* tetragonal GeS2 (No. 137), freestanding sheet, 2-layer slab: PBE+D3(BJ) energy of cleavage 0.3 J/m²
* orthorhombic MgSn3O4 (No. 25), freestanding sheet, 2-layer slab: rev-vdW-DF2 energy of cleavage 0.3 J/m²